Calculated properties

MACE-MPA-0 (machine-learned potential) predicts that CsHgAs3O6 in R3 has a formation energy per atom of -1.27 eV/atom.